{"compound": "Nd8Ti9O24S6", "space_group": "C2/m", "method": "DFT-r2SCAN", "remark": "4f moments left out", "magnetization M [μB/atom]": 0.00}
{"compound": "La₂Ge₂Br", "space_group": "R3̄m, No. 166", "method": "r2SCAN+rVV10", "magnetization M [μB/atom]": 0.00}